Ta5MoN6 in P31m, As substituting for N (next to 5 Ta), 1 in 18 by PET-OMat-S (machine-learned potential) → substitution energy 5.91 eV
Hf6InN in R-3, As substituting for N, 1 in 4 by r2SCAN+SOC → substitution energy 3.78 eV
V3Co in Pm-3n, As substituting for Co, 1 in 8 by HSE → substitution energy -1.30 eV
MnCoPd3Ni3 in P4mm, V substituting for Mn, 1 in 4 by GGA-PBEsol → substitution energy -0.54 eV
ZrGeO4 in I41/a, B substituting for Ge, 1 in 8 by GGA-PBEsol → substitution energy 1.64 eV
tetragonal Ni2TaMg in P4/mmm, zirconium substitutional on tantalum, 1 in 8 by r2SCAN+SOC (remark: doubtful: it includes the strain energy of another functional's geometry) → substitution energy -0.24 eV
tetragonal SnHgCu2S4 in I-42m, lead substitutional on tin, 1 in 4 by DFT-LDA (remark: doubtful: it includes the strain energy of another functional's geometry) → substitution energy 0.87 eV
rhombohedral Na2KSbCl6 in R3, strontium substitutional on sodium (site 1 of 2), 1 in 8 by HSE (remark: doubtful: it includes the strain energy of another functional's geometry) → substitution energy -0.48 eV